{"formula": "orthorhombic lanthanum indate", "sg": "Pnma", "xc": "DFT (PBEsol)", "ΔEf [eV per atom]": -2.57}
{"formula": "TaVW2 intermetallic", "sg": "Imm2", "xc": "MACE-MPA-0 (machine-learned potential)", "ΔEf [eV per atom]": -0.07}
{"formula": "vanadium tungsten oxide (VWO5)", "sg": "P4/n", "xc": "r2SCAN+D3(BJ)-ATM", "ΔEf [eV per atom]": -2.43}
{"formula": "PtLiZn intermetallic", "sg": "I4mm", "xc": "r2SCAN meta-GGA", "ΔEf [eV per atom]": -0.52}
{"formula": "lead selenide (Pb5Se7)", "sg": "C2/m", "xc": "HSE06 hybrid DFT", "remark": "doubtful: it includes the strain energy of another functional's geometry", "ΔEf [eV per atom]": -0.29}
{"formula": "ordered TiGe0.5Si1.5", "sg": "P4/nmm", "xc": "PET-OMAD-S (machine-learned potential)", "ΔEf [eV per atom]": -0.43}
{"formula": "cobalt nickel silicide (Co2NiSi3)", "sg": "C2/m", "xc": "r2SCAN meta-GGA", "ΔEf [eV per atom]": -0.29}
{"formula": "chalcopyrite copper gallium telluride", "sg": "I-42d", "xc": "r2SCAN meta-GGA", "ΔEf [eV per atom]": -0.35, "experimental value": "formation enthalpy -168.2 kJ/mol"}
{"formula": "TaRh intermetallic", "sg": "P4/nmm", "xc": "SCAN", "ΔEf [eV per atom]": -0.47}
{"formula": "K5H4F", "sg": "R-3m", "xc": "SevenNet-l3i5 (machine-learned potential)", "ΔEf [eV per atom]": -0.72}
{"formula": "half-Heusler TaCoSn", "sg": "F-43m", "xc": "DFT (PBEsol)", "ΔEf [eV per atom]": -0.34}
{"formula": "ordered Al0.25In0.75P0.25As0.25Sb0.5", "sg": "Cm", "xc": "DFT (PBEsol)", "ΔEf [eV per atom]": -0.12}